With r²SCAN, we obtain for RbLiHo2O4 (Cmcm) a conduction-band effective mass of 0.73 m_0. Calculations on LiVO(PO4)·2H2O (Cmce) with r2SCAN+U yield an avg. spin mag. moment per V (own + induced) of 1 μB. With r2SCAN+SOC, we obtain for CaPd(PO4)2 (P-3) a spin-splitting energy ΔE (VB) of 0.00 meV, a valence-band spin-splitting constant of 0.00 eV Å, a conduction-band spin splitting of 0.00 meV and a spin-splitting coefficient α_CB of 0.00 eV Å. With r²SCAN, we obtain for PdPtAl (P63/mmc) a Pd 4d electron count per atom (filled states) of 9.3, a DOS-weighted average of E − E_F over occupied Pd 4d states of -3.52 eV, a Pt 5d electron count per atom (filled states) of 9.1, a DOS-weighted average of E − E_F over occupied Pt 5d states of -3.27 eV, an Al 3p electron count per atom (filled states) of 2.1 and a DOS-weighted average of E − E_F over occupied Al 3p states of -4.22 eV. With r²SCAN, we obtain for Y4ScZn5 (P4/mmm) an interband ε_2 averaged over 800–2500 nm of 14. With r2SCAN+U+rVV10, we obtain for FrNiI3 (P63/mmc) a volume of 38 Å^3/atom. Calculations on Mn3PSe8 (R-3m) with r2SCAN+rVV10 yield an elastic tensor component C11 of 132 GPa, an elastic tensor component C12 of 24.9 GPa, an elastic tensor component C13 of 13.7 GPa, an elastic tensor component C33 of 34.8 GPa, an elastic tensor component C44 of 8.4 GPa and an elastic tensor component C14 of 1.2 GPa. With HSE06, we obtain for RbFe2Cl8 (C2/m) a calculated E_g of 0.0 eV.